DFT results

PET-OMAD-S (machine-learned potential) predicts that CsRbLi2Br4 (Imm2) has a bulk modulus of 16 GPa. r2SCAN meta-GGA gives a neutral scandium vacancy (V_Sc) (site 4 of 4) in monoclinic GaSc7N8 (C2/m) (32-atom host supercell) a largest spin moment on one atom of 0.214 μB. evGW0@r2SCAN predicts that spinel nickel germanate has a calculated widest gap near the Fermi level of 3.880 eV and a calculated gap between filled and empty levels of 3.880 eV. r2SCAN meta-GGA gives scandium substituting for tungsten (Sc_W) (next to 6 Se) in trigonal WTaSSe3 (P3m1) (1 in every 6 substituted) a density of states within about 0.4 eV of the Fermi level of 0.450 states/eV per atom.